Calculated properties

crystal	space group	system	theory	remark	result
Sr2TiPbO6	Amm2, No. 38	-	PBE	-	a-axis lattice constant 8.076 Å; lattice parameter b 5.918 Å; c 6.063 Å; ρ 6.032 g/cm^3; average nearest-neighbor distance 2.068 Å
WMoS4	P-6m2	+5.4% shear strain between [1-100] and [0001]	LDA	-	hole eff. mass (directional harmonic avg.) 0.686 mₑ; E_strain 2.950 meV atom⁻¹; shear stress σ_s 0.839 GPa
Ag3In4	I4/mmm, No. 139	+0.75% uniaxial strain along [001]	r2SCAN	-	average DOS within approximately ±0.2 eV of the Fermi level 0.344 states/eV per atom; E_strain 0.112 meV atom⁻¹; axial stress under uniaxial loading (tensile positive) 0.134 GPa
ordered Mg0.5Zn0.5Se	Cm, No. 8	-	rev-vdW-DF2+U	-	effective mass of electrons 0.15 mₑ
HfGe2SiO8	Imm2	at 4 GPa	LDA	-	a-axis lattice constant 6.172 Å; lattice parameter b 6.316 Å; c 5.820 Å; ρ 7.024 g/cm^3; average nearest-neighbor distance 1.827 Å; avg. NN distance at the Hf site (6 neighbors) 2.009 Å
hexagonal ReB2	P63/mmc	-	PBE	doubtful: it includes the strain energy of another functional's geometry	formation energy -0.46 eV per atom
GaAl2Sb3	Imm2, No. 44	-	PBEsol	-	average volume per atom 29.1 Å3/atom
ordered Sn0.4Ge0.6Se	C2/m, No. 12	-	MACE-MPA-0 (machine-learned potential)	-	formation energy -0.30 eV per atom
barium manganite	Pm-3m, No. 221	-	PBE	-	net magnetization 0.00 μB/atom
RuCrCN	P6_3mc, No. 186	at 5 GPa	LDA	-	average DOS within approximately ±0.2 eV of the Fermi level 0.689 states/eV per atom
W3S4Se2	-	sheet, -1.2% biaxial strain in its plane	GFN1-xTB (tight binding)	-	hole eff. mass (directional harmonic avg.) 0.755 mₑ; E_strain 3.721 meV atom⁻¹; avg. in-plane σ_2D (tension > 0) -1.686 N/m
BaSnP2O8	P-3m1, No. 164	-	PBE	-	effective mass of electrons 0.59 mₑ